Calculated properties

Task: estimate the PBEsol result for Ni4GeSi3 (space group Pm) (-1% uniaxial strain along [010]).
Answer: maximum first-shell bond length around germanium 2.715 angstrom and average Poisson strain 0.433 %

Task: estimate the PBE result for orthorhombic Ge5C3 (space group Amm2) (at a pressure of 10 GPa).
Answer: maximum first-shell bond length around germanium 2.079 angstrom and ΔV/V0 -8.015 %

Q: What does r2SCAN+rVV10 give for Sn5Ge3O8 (space group Imm2) (+1.5% biaxial strain in the (001) plane)?
A: The maximum first-shell bond length around germanium is 2.076 angstrom and the strain along the (001) plane normal is -1.036 %.

Q: What does PBEsol give for Ir2GeSi (space group Pmn21) (-2% uniaxial strain along [100])?
A: The maximum first-shell bond length around germanium is 2.790 angstrom and the average Poisson strain is 0.702 %.